1. MgO (Fm-3m), interstitial H next to interstitial H, charge +1, spin 1/2, about D2h symmetry: PBEsol on HSE06 geometries (remark: this charge is never the stable one) net spin on all the H atoms 0.40 electrons, net spin on all the Mg atoms 0.08 electrons, net spin on all the O atoms 0.52 electrons
2. decomposition of adsorbed cyclo[CH(SiH2)CHCHCHCH] to adsorbed cyclo[CH(SiH)CHCHCHCH] and adsorbed H on Si-terminated PtSi(011) (cell axes b < a < c): optB88-vdW//rev-vdW-DF2 (remark: the same calculation in rev-vdW-DF2 missed its lab check; the barrier may be too low, as DFT didn't follow the whole path) activation barrier from the adsorbed reactant 0.81 eV
3. gaseous Cu(NH2)⁺, doublet, cation of: amidocopper: ωB97X-D3(BJ) zero-point energy 0.640 eV
4. the reaction CH2NH* → CH2* + NH* on Mo/N-terminated β-Mo2N(001): r2SCAN+rVV10//rev-vdW-DF2 (remark: the same calculation in rev-vdW-DF2 missed its lab check) activation barrier from the adsorbed reactant 1.70 eV, energy of the transition state relative to the gas-phase reactant -1.01 eV
5. a-InGaZnO4 at a low density of 5.24 g/cm³, O atom (bonded to 2 In and 1 Ga; 3.60 Å from the defect) at an O vacancy (charge 0; the missing O was bonded to 1 In, 1 Ga and 1 Zn; nearest metals Ga at 1.5 Å, In at 1.9 Å, Zn at 3.0 Å, Zn at 3.4 Å and Zn at 3.7 Å): LAK on r2SCAN geometries (remark: such values missed their lab check; a learned potential made the glass) quadrupole coupling C_Q of ¹⁷O 4.20 MHz
6. F-modified Si(100) (1.7 F atoms/nm² added to the clean p(2×2) buckled-dimer surface), recoil ejection of F from the surface, kick along the outward normal to the F atom, which has 1 F-Si bond to the surface and is outermost, 1.18 nm² cell at 0 K: r2SCAN molecular dynamics (remark: this method missed its lab check on differences between elements' cohesive energies) threshold recoil energy 6.68 eV, ratio of the threshold recoil energy to the frozen-atom removal energy 1.16
7. fluorite-type CoSi2 (Fm-3m), r2SCAN structure: HSE06 + Boltzmann transport with a constant mean free path (remark: the same calculation in r2SCAN missed its lab check) apparent carrier density from the size of the mean Hall coefficient at 295 K 2.81 ×10²² cm⁻³, Hall mobility at 295 K per nm of mean free path 2.39 cm²/(V s)
8. bare monoclinic HfO2(001), ordered monolayer of the phosphonic acid C4H11O3P (R-PO(OH)2 → RPO3H* + H*, R = butyl, H* on a surface anion), 3.79 molecules per nm², 1 per cell: BEEF-vdW on rev-vdW-DF2 geometries (remark: not checked against measurements; includes a rearrangement of the surface) reaction energy per molecule (from the uncoated surface and the gas, negative if favourable) -2.76 eV
9. P21/c ZrO2 with 6.25% of the cations replaced by Sc, charge-balanced by O vacancies at 1.56% site concentration, clamped to the polar phase's (001) plane at 0% biaxial strain, in its own lowest orientation, one quasi-random Zr30Sc2O63 cell: DFT-LDA (remark: not checked against measurements) calculated band gap (counting any defect levels) 3.45 eV
10. inward diffusion of H at the Pd(111) surface, 1.7 H atoms/nm², from its most stable site up to 2.15 Å deep to that 2.15 to 4.3 Å deep, no tunneling: r2SCAN+rVV10 + harmonic transition-state theory on rescaled rev-vdW-DF2 geometries and vibrations log10 of the rate constant in s⁻¹ (200 °C) 9.1, log10 of the rate constant in s⁻¹ (300 °C) 9.8, log10 of the rate constant in s⁻¹ (400 °C) 10.3
11. Ga2O3 in the amorphous state, Ga atom (bonded to 5 O; 3.53 Å from the defect) at an O vacancy (charge +2; the missing O was bonded to 3 Ga; nearest metals Ga at 2.4 Å, Ga at 2.4 Å, Ga at 3.0 Å, Ga at 3.2 Å and Ga at 3.5 Å): HSE06 on r2SCAN geometries (remark: such values missed their lab check; a learned potential made the glass; includes a lasting rearrangement of the glass) quadrupole coupling C_Q of ⁷¹Ga -21.6 MHz
12. amorphous In-Ga-Zn-O (In:Ga:Zn = 4:1:1), O atom (bonded to 2 In and 1 Zn at 1.99 to 2.09 Å), defect-free, quenched sample 3: HSE06 on r2SCAN geometries (remark: such values missed their lab check; a learned potential made the glass) quadrupole coupling C_Q of ¹⁷O 5.83 MHz